Computed values

| crystal | space group | case | method | DOS near E_F (about ±0.4 eV) [states/eV per atom] |
|---|---|---|---|---|
| BaCo2Ga9 | P6/mmm | neutral H interstitial, 24-atom cell | HSE06 | 0.124 |